Simulation summary

## the gas-phase reaction Cr(CO)5(NH3) → Cr(CO)4(NH3) + CO
PBE0-D3(BJ) results
remark: this method missed its lab check
bond dissociation enthalpy (BDE) at 298 K: 161.3 kJ mol⁻¹
reaction entropy change at 298 K, 1 bar: 175 J/(mol K)

## gas-phase reaction In(OEt)3 → In(OEt)2 + OEt
CCSD(T)//PBE0-D3(BJ) results
remark: not checked against measurements
bond dissociation enthalpy (BDE) at 298 K: 300.5 kJ mol⁻¹